Computed values

1. Mo1 S10 Ta2 W2 in Cm, monoclinic, two-dimensional structure, 2-layer-thick film: r2SCAN+D3(BJ) mean nearest-neighbour distance 2.419 Å, separation of the outermost nuclei along the surface normal 9.279 Å, mean layer spacing 6.111 Å
2. MgHgS2 in Pna21, (010) surface, 4.1 Å film: HSE06 hybrid DFT mean nearest-neighbour distance 2.397 Å, slab thickness between the outermost nuclei 2.440 Å, shortest interatomic distance d_min 2.372 Å
3. Ca5LaN4 in C2/m, (010) surface, 5.4 Å film: r2SCAN meta-GGA mean nearest-neighbour distance 2.301 Å, slab thickness between the outermost nuclei 5.104 Å, shortest interatomic distance d_min 2.230 Å
4. As2 Ca1 in Pnma, orthorhombic, (001) surface, 15.5 Å thick film: r2SCAN meta-GGA mean nearest-neighbour distance 2.678 Å, slab thickness between the outermost nuclei 13.91 Å, shortest interatomic distance d_min 2.474 Å
5. Au1 Ni1 Sn4 in P4/mmm, tetragonal, (101) surface, 3.7 Å thick film: r2SCAN meta-GGA mean nearest-neighbour distance 2.671 Å, slab thickness between the outermost nuclei 1.911 Å, shortest interatomic distance d_min 2.594 Å
6. Mg2 Sr1 Zn2 in I4/mmm, tetragonal, (100) surface, 8.8 Å thick film: r2SCAN meta-GGA mean nearest-neighbour distance 2.780 Å, slab thickness between the outermost nuclei 6.449 Å, shortest interatomic distance d_min 2.508 Å
7. Br3 Cs1 In1 in P-1, triclinic, (110) surface, 8.4 Å thick film: r2SCAN meta-GGA mean nearest-neighbour distance 2.822 Å, slab thickness between the outermost nuclei 6.639 Å, shortest interatomic distance d_min 2.577 Å
8. NbInS2, (11-20) film, about 8 Å thick, with Sb for the outermost Nb: DFT (PBEsol) mean nearest-neighbour distance 2.542 Å, separation of the outermost nuclei along the surface normal 6.999 Å, substituent–host nearest-neighbor distance in the film 2.542 Å
9. Rh2O3(II)-type Fe2O3, (100) surface, 10.3 Å thick film: r2SCAN meta-GGA mean nearest-neighbour distance 1.948 Å, slab thickness between the outermost nuclei 9.592 Å, shortest interatomic distance d_min 1.855 Å
10. Ge1 In1 La2 in Amm2, orthorhombic, (110) surface, 9.4 Å thick film: r2SCAN meta-GGA mean nearest-neighbour distance 2.978 Å, slab thickness between the outermost nuclei 7.876 Å, shortest interatomic distance d_min 2.786 Å
11. Nb6 Pd1 Ta5 in Immm, orthorhombic, (001) surface, 6.9 Å thick film: r2SCAN meta-GGA mean nearest-neighbour distance 2.786 Å, slab thickness between the outermost nuclei 4.577 Å, shortest interatomic distance d_min 2.751 Å
12. Mo4 V3 in I4/mmm, tetragonal, (100) surface, 7.6 Å thick film: r2SCAN meta-GGA mean nearest-neighbour distance 2.539 Å, slab thickness between the outermost nuclei 6.090 Å, shortest interatomic distance d_min 2.483 Å